Simulation summary

* YAgSe₂ (#12): DFT-r2SCAN softest optical mode frequency at q = 0 (negative if unstable) 46.79 cm⁻¹, average high-frequency dielectric constant 6.956, directionally averaged long-wavelength refractive index 2.638
* Be₃MgSeTe₃ (#160): PET-OMat-S (machine-learned potential) softest optical mode frequency at q = 0 (negative if unstable) 37.10 cm⁻¹
* Sc₂PN (#123), at 1.5 gigapascals: rVV10 softest optical mode frequency at q = 0 (negative if unstable) -175.1 cm⁻¹
* ZnGeN2 (R3m): DFT-r2SCAN softest optical mode frequency at q = 0 (negative if unstable) 125.3 cm⁻¹, average lattice thermal conductivity at 300 K 50.36 W m⁻¹ K⁻¹, lattice thermal conductivity perpendicular to the c axis at 300 K 54.08 W m⁻¹ K⁻¹, c-axis phonon thermal conductivity κph at T = 300 K 42.91 W m⁻¹ K⁻¹, directionally averaged lattice thermal conductivity at 300 K without isotope scattering 57.81 W m⁻¹ K⁻¹
* LiFeBr₄ (#82): DFT-r2SCAN softest optical mode frequency at q = 0 (negative if unstable) 38.93 cm⁻¹
* ordered Sr₀.₅Ca₀.₅Rh₂Sn₂ (#65), under uniaxial strain of +3% in the [001] direction: DFT-HSE06 softest optical mode frequency at q = 0 (negative if unstable) 56.53 cm⁻¹
* B₅N₃PAs (#44), +0.75% shear, axes [001] and [100]: DFT-HSE06 softest optical mode frequency at q = 0 (negative if unstable) 184.4 cm⁻¹
* Ca₂CoO₃ (#71): DFT-PBEsol softest optical mode frequency at q = 0 (negative if unstable) 175.0 cm⁻¹
* TaCuAl (#129): PET-OMat-S (machine-learned potential) softest optical mode frequency at q = 0 (negative if unstable) 82.92 cm⁻¹
* Nb2W3C2N3 (P3m1): PET-OMAD-S (machine-learned potential) softest optical mode frequency at q = 0 (negative if unstable) 81.52 cm⁻¹
* Sc2AuZnSi2 (P-6m2): DFT-PBEsol softest optical mode frequency at q = 0 (negative if unstable) -133.9 cm⁻¹
* AcGaF₆ (#166), at 16 gigapascals: DFT-HSE06 softest optical mode frequency at q = 0 (negative if unstable) -118.5 cm⁻¹